Computed values

compound & system & method & remark & initial-state energy relative to the isolated neutral dangling bond and gas-phase NH₃ [eV] \\
\hline
a Si dangling bond (backed by three O) near the interface of SiO2 on Si(001) (model 2) & 2.6 Å into the amorphous SiO2 from interface 1, total charge 0, reaction: Si• + NH3 → Si-NH2 + H & r2SCAN & one path at one site in one model; the released atom ends up bonded, not free; an end point may not be fully relaxed; not checked against measurements & 0.29 \\